{"formula": "Cs2PtP2", "sg": "Cmcm", "xc": "HSE06 hybrid DFT", "theoretical energy gap [eV]": 1.66}